BeZn2O3 in Imm2 / strained cells' stresses (r²SCAN+rVV10) / longitudinal elastic constant supplied to AMSET: 257 GPa
BiSbTe3 in R3m / hybrid DFT (HSE06) / calculated smallest direct gap: 0.64 eV / calculated electronic band gap Eg with SOC included: 0.06 eV
Ni3Hf3Sb4 in I-43d / optB88-vdW / density ρ: 10.59 g/cc / formation energy with respect to competing phases: 37 meV per atom
(0001) Pd2KO3 surface in R-3m / DFT (r2SCAN) / surface formation energy: 0.43 J/m^2
NiAs-type ScTe in P6_3/mmc / r²SCAN, at 300 K with vibrations / vibrationally corrected r²SCAN volume at 300 K: 26.00 Å³/atom
Sc4GeS3 in I4/mmm / DFT (r2SCAN) / λ × mean-squared phonon energy from r2SCAN (SOC correction included, if any): 219 meV² / logarithmic average phonon frequency ω_log in r2SCAN, including any spin-orbit correction: 23.2 meV
TbBS3 in Pna2_1 / DFT (r2SCAN) / modulus of rigidity (G): 31 GPa / Young's modulus: 80 GPa
Al2Ge2O7 in C2/c / r²SCAN+rVV10 / calculated smallest direct gap: 4.45 eV
ZnNi4La2Ge3 in P4mm / DFT (PBEsol) / E_f: -0.60 eV/atom
Zn3AuSr4 in Pmm2 / r²SCAN, harmonic / 1D u_rms(Zn) at 298 K (r2SCAN): 0.138 Å
CrZnLa3S7 in P6_3 / DFT (r2SCAN) / κ-weighted median phonon MFP (r2SCAN, BTE, 300 K): 46.1 nm / proportion of heat-carrying phonon scattering due to four-phonon interactions in an r2SCAN BTE calculation at 300 K: 4.3 %
(101) La5Te5S2 surface in C2/m / r²SCAN+rVV10 / surface formation energy: 0.57 J/m^2
(10-11) Mn3V3Si2 surface in R32 / DFT (r2SCAN) / surface formation energy: 2.08 J/m^2
In2Ba3O6 in I4/mmm / r²SCAN with the gap of HSE06, with independent particles / imaginary refractive index k of the film at 532 nm: 0.00 / film refractive index at 532 nm: 2.10
PrNi2As2 in P4/nmm, (100) surface, no spin / DFT (r2SCAN) / workfunction: 4.01 eV
ScNdBr3 in C2/m / r²SCAN+rVV10 / lattice contribution to the thermal conductivity along a at 300 K (Boltzmann transport, r2SCAN functional): 0.87 W/mK / lattice thermal cond. κ_latt ∥ b (T = 300 K, r2SCAN, Boltzmann eq.): 5.12 W/mK / lattice thermal conductivity κL in the c direction at 300 K from the phonon BTE with the r2SCAN functional: 1.60 W/mK / κ-weighted median phonon MFP (r2SCAN, BTE, 300 K): 24.2 nm / isotopically pure average lattice thermal conductivity at 300 K (r2SCAN, BTE): 2.87 W/mK / proportion of heat-carrying phonon scattering due to four-phonon interactions in an r2SCAN BTE calculation at 300 K: 6.1 %